DFT results

Formula, Space group, Case, Functional, Remark, Result
the gas-phase reaction SiH2(NHtBu)2 + HF → SiH2F(NHtBu) + tBuNH2, -, -, CCSD(T)//PBE0-D3(BJ), not checked against measurements, reaction enthalpy at 298 K -87.1 kJ/mol
*CH₃CH₂OH → *CH₃CHOH + *H over Cu(111), -, -, rev-vdW-DF2, -, C-H distance in the transition state (breaking bond) 2.05 Å; magnitude of the transition state's imaginary frequency (rigid slab) 225 cm-1; net Bader charge on the adsorbate in the transition state -0.02 e; zero-point correction to the forward barrier -0.19 eV
CH3CH2C adsorbed on Si-terminated C54-TiSi2(111), -, -, rev-vdW-DF2, -, net Bader charge on the adsorbate -1.72 e; work function change on adsorption (one adsorbate per 1.36 nm²) -0.20 eV; highest harmonic wavenumber of the adsorbate 3006 cm-1
Si(001)-(2×1)-H surface, -, "neutral Te atom on Si's site, 2.36 nm² surface cell", r²SCAN+rVV10, includes a rearrangement of the surface, mean length of the Te atom's bonds to the host (in the third atomic layer (under a dimer row)) 2.57 Å
HCOOH* → HCOO* + H* on ethylbenzene-precovered Mo(110) (1.7 molecules/nm²), -, "1.75 nm² cell, PhEt: ethylbenzene", optB88-vdW//rev-vdW-DF2, the same calculation in rev-vdW-DF2 missed its lab check on clean surfaces' barriers; the search may have missed a lower arrangement of the layer, activation barrier from the adsorbed reactant 0.66 eV; reverse activation barrier from the separately adsorbed products 1.85 eV
gas-phase reaction cyclo[CHCHCHCHCHCHCHCH] → cyclo[CCHCHCCHCHCHCH] + H2, -, -, optB88-vdW//PBE0-D3(BJ), the same calculation in ωB97M-V missed its lab check on main-group barriers, activation enthalpy at 298 K (one step) 415.1 kJ/mol
"free-standing ZrO₂ slab (parent phase: tetragonal P42/nmc, orientation: (001), cation layers: 6)", -, "1 adsorbed HF per face per 26 Å² surface unit cell, indices based on a 3.6 × 3.6 × 5.2 Å unit cell", r²SCAN+rVV10, "not checked against measurements; the film left that phase as it relaxed, and what it became depends on the search", mean bond length of OH bound to 2 cations (at the surface) 2.18 Å; mean Bader charge of OH bound to 2 cations (at the surface) -0.69 e
gaseous SiMe3Et, -, name: ethyltrimethylsilane, ωB97M-V//ωB97X-D3(BJ), -, change in the cation's energy on relaxing from the neutral's geometry -1.05 eV
OH-terminated amorphous Al₂O₃ (7.2 OH nm⁻²), -, "HfCl4 adsorbed on a full inhibitor layer of (dimethylamino)trimethylsilane (bound by SiMe3(NMe2) + H* → SiC3H9* + C2H7N; 2.7 per nm²), less one molecule per cell,, 1.11 nm² supercell", transition-state theory on optB88-vdW//r²SCAN+rVV10, not checked against measurements; one patch of a glass that a learned potential made; the slab has a lower form; with estimated vibrations, Arrhenius activation energy of molecular desorption (250 °C) 1.89 eV; log10 of the rate constant of molecular desorption in s⁻¹ (150 °C) -4.1; log10 of the rate constant of molecular desorption in s⁻¹ (250 °C) 0.2; log10 of the rate constant of molecular desorption in s⁻¹ (350 °C) 3.1
chd adsorbed on Si-terminated hexagonal MoSi2(10-11), -, "chd: 1,3-cyclohexadiene", detailed balance with unit sticking on r²SCAN+rVV10//rev-vdW-DF2, the same calculation in rev-vdW-DF2 missed its lab check on binding energies, log10 of the desorption rate constant in s⁻¹ (200 °C) 0.6; log10 of the desorption rate constant in s⁻¹ (300 °C) 3.6; log10 of the desorption rate constant in s⁻¹ (400 °C) 5.6
*Al(C₂H₅)₂F → *Al(C₂H₅)₂ + *F on the Al/Ir-terminated IrAl(110) facet, -, -, harmonic transition-state theory on rev-vdW-DF2, this method missed its lab check on barriers, "log10 of the forward rate constant in s⁻¹ (200 °C) 3.2; log10 of the forward rate constant in s⁻¹ (300 °C) 5.1; log10 of the forward rate constant in s⁻¹ (400 °C) 6.5; log10 of the backward rate constant in s⁻¹ (300 °C, per site at unit coverages) 12.5; log10 of the reaction probability per collision from the gas (300 °C) 0.0"
gas-phase dissociation RuMeF2 → RuF2 + CH3, -, -, PBE0-D3(BJ)//ωB97X-D3(BJ), not checked against measurements, bond dissociation energy at 0 K 2.01 eV
surface reaction Al(CH₃CH(CH₂)CH₃)3(ads) + CoCl₂(ads) → Al(CH₃CH(CH₂)CH₃)3Cl(ads) + CoCl(ads) on Al/Co-terminated CoAl(110), -, -, rev-vdW-DF2, "this method missed its lab check; the program warned about an electronic state; only an estimate, as no saddle converged; the top lies below the separated reactants or products", activation barrier from the separately adsorbed reactants -0.05 eV
SrPt2, Fd-3m, r2SCAN structure, HSE06, -, ballistic conductance per area (across the (001) plane) 0.530 ×10¹⁵ S/m²; ballistic conductance per area (across the (110) plane) 0.538 ×10¹⁵ S/m²; ballistic conductance per area (across the (111) plane) 0.522 ×10¹⁵ S/m²
NaCl-type AlN with Er substituting 16.7% of the cations, -, "relaxed lattice parameters and positions (zero stress), one Al₄₀Er₈N₄₈ SQS, no configurational averaging", LDA, not checked against measurements, lattice constant a 4.186 Å
beta-Si3N4, P63/m, "P on N's site, on the 6h site with 3 Si neighbours at a mean 1.74 Å", DD-RSH-CAM, -, emission width at 300 K (electron capture at charge +1) 0.71 eV
a-InGaZnO (In:Ga:Zn = 3:1:2) with one O atom replaced by F, -, "at an O site with original bond lengths of 1.93 and 1.94 Å (Zn–O) and 2.05 Å (In–O), EF at the CBM, relative to ½F₂ and ½O₂", r2SCAN, a learned potential made the glass; not checked against measurements; one site in one model; in a larger cell the conduction band may take its electrons, formation energy (charge -1) 0.87 eV
"F/Si(100)-(2×1) (1 ML, one F per dimer atom)", -, "reacted AlCl3 (split into AlCl2F (with F from the slab, on F) and Cl (on Si)), at a coverage of 0.85/nm²", r²SCAN on r²SCAN+rVV10 geometries, other products may be lower, shift of the vacuum level by the adsorbate (relative to the adsorbate-free surface) 0.02 eV
interface between SiO₂ and Si(110), -, "Si dangling bond (backed by three Si, a centre of the Pb family) near the interface, 0.8 angstroms inside the silicon from interface 2", TASK, one site in one model; one charge is only metastable; the same calculation in HSE06 failed its lab check, transition level above valence band of Si (+1/0) -0.07 eV; transition level above valence band of Si (0/-1) 1.03 eV
OH-terminated α-cristobalite SiO₂(101) bearing 4.9 single Si–OH groups per square nanometer, -, "adsorbed product of the step O-Hf(C5H5)(NMe2)2* + O3 → O-Hf(NMe2)2(C5H5O3)* (earlier: HfCp(NMe2)3 binds at O-H and loses NMe2 as HNMe2), at a coverage of 0.61/nm²", r²SCAN on r²SCAN+rVV10 geometries, the product may have lower forms, shift of the vacuum level by the adsorbate (relative to the adsorbate-free surface) -0.38 eV
neutral Ar atom interacting with a neutral As atom in vacuum, -, "lowest-energy state found, zero impact parameter, as a function of c.m. collision energy", scalar-relativistic CCSD(T), not checked against measurements, distance of closest approach (at 1000 eV) 0.524 Å
SiO₂/4H-SiC (polar faces), -, Si atom (bonded to 3 C at 1.88 to 1.89 Å and 1 Si at 2.15 Å; bonded to the added Si; 5.7 Å into the 4H-SiC from the interface at the Si face (0001) of 4H-SiC) at Si on C's site (charge 0; 6.4 Å into the 4H-SiC from the interface at the Si face (0001) of 4H-SiC) in a stack, HSE06 ΔSCF, atoms' shifts narrowly missed their lab check; one small model of the interface; the frozen core made Si's shifts 12% too large in test molecules, core-level Si 2p binding-energy shift (relative to the mean line inside the 4H-SiC without the defect) -0.69 eV
ε-Ti₂N, P4₂/mnm, -, RPBE + Boltzmann transport, the same calculation in r2SCAN missed its lab check, phonon-limited resistivity at 373 K (along a) 51.8 μΩ cm; phonon-limited resistivity at 373 K (along c) 19.1 μΩ cm; phonon-limited resistivity at 373 K (averaged over directions) 33.0 μΩ cm
(404̄5) twin boundary of TaN in its WC-type structure, -, -, r2SCAN, not checked against measurements; a lower structure may exist, "work of separation to the crystal's plain, relaxed faces 4.30 J/m²"
"fluorinated rutile SnO2(110), with 9.3 F per nm²", -, "reaction Sn* + 4 F* + 4 Al(CH3)3(g) → Sn vacancy + Sn(CH3)4(g) + 4 AlF(CH3)2(g) at a top Sn atom (originally bonded to 5 O and 1 F), 1.29 nm² cell", rev-vdW-DF2//r²SCAN+rVV10, r2SCAN+rVV10 missed its lab check on which materials etch; sensitive to the slab's thickness; the last uptake includes an O atom's return to its site, overall reaction energy per atom removed -0.69 eV
gaseous SiF2(CH3)2, -, "10 Pa partial pressure, N₂ buffer gas at 100 Pa", unimolecular rate theory on PBE0-D3(BJ), the same calculation in ωB97M-V missed its lab check on main-group rates; faster routes may be missing, log10 of an upper bound on the total one-step unimolecular decomposition rate in s⁻¹ (100 °C) -36.3; log10 of an upper bound on the total one-step unimolecular decomposition rate in s⁻¹ (200 °C) -24.8; log10 of an upper bound on the total one-step unimolecular decomposition rate in s⁻¹ (300 °C) -17.2; log10 of an upper bound on the total one-step unimolecular decomposition rate in s⁻¹ (400 °C) -11.9; temperature at which an upper bound on the total one-step unimolecular decomposition rate reaches 0.01 s⁻¹ 725 °C
"decomposition SiH₃I* → SiH₃* + I* over Ni-terminated δ-Ni₂Si(100), indexed with b < a < c", -, -, r²SCAN+rVV10//rev-vdW-DF2, the same calculation in rev-vdW-DF2 missed its lab check; it probably has a faster way to split, activation barrier from the adsorbed reactant 0.32 eV; energy of the transition state relative to the gas-phase reactant -2.29 eV
otherwise H-covered Ge(110), -, "band of the antisymmetric deformation of GeH3 bonded to Ge (2 modes per cell) at the reacting site before the step GeH3* → GeH* + H2(g) (at two bonded surface atoms (Ge-GeH3 and Ge-H)), 1.4 nm² cell", rev-vdW-DF2, not checked against measurements, "infrared intensity (per cell, field normal to the surface) 2.3 km/mol"
gaseous Ru(EtCp)Me(CO)2⁺, -, "doublet, cation of: dicarbonyl(ethylcyclopentadienyl)(methyl)ruthenium", ωB97X-D3(BJ), -, shortest Ru-C distance (center to ligand) 1.941 Å; longest Ru-C distance (center to ligand) 2.296 Å; smallest C-Ru-C angle 81 degrees; largest C-Ru-C angle 100 degrees; smallest C-Ru-EtCp angle 112 degrees; largest C-Ru-EtCp angle 130 degrees
breakdown of CCHCHCHCC already adsorbed on Al/Sc-terminated Al₃Sc(111) into CCHCHCHC* and adsorbed C, -, -, harmonic transition-state theory on rev-vdW-DF2, this method missed its lab check on barriers, log10 of the forward rate constant in s⁻¹ (200 °C) 6.0; log10 of the forward rate constant in s⁻¹ (300 °C) 7.2; log10 of the forward rate constant in s⁻¹ (400 °C) 8.0
a-InGaZnO (In:Ga:Zn = 2:3:1), -, "O atom (bonded to 2 Ga and 1 Zn; 3.14 Å from the defect) at an O vacancy holding one H (charge +1; as H on metal; the missing O was bonded to 1 In and 2 Ga; nearest metals Ga at 2.0 Å, In at 2.0 Å, Ga at 2.4 Å, Ga at 3.5 Å and Zn at 3.5 Å)", LAK on r²SCAN geometries, such values missed their lab check; a learned potential made the glass, quadrupole coupling C_Q of ¹⁷O 5.13 MHz
amorphous gallium-zinc oxide (1:1 Ga:Zn), -, "Zn atom (bonded to 4 O at 1.95 to 2.08 Å) (the higher in coupling of 2 such), defect-free quenched configuration #2", HSE06 on r²SCAN geometries, such values missed their lab check; a learned potential made the glass, quadrupole coupling C_Q of ⁶⁷Zn 31.1 MHz